At the DFT (r2SCAN) level, CuAgB2S4 in #82 (+2.4% (100) biaxial strain) shows an energy relative to the unstrained cell of 7.840 meV/atom and a mean in-plane stress, positive in tension of 3.406 GPa. According to r2SCAN+D3(BJ), H6O2ICl in #160 (-2% (0001) biaxial strain) has an energy relative to the unstrained cell of 1.034 meV/atom and a mean in-plane stress, positive in tension of -0.584 GPa.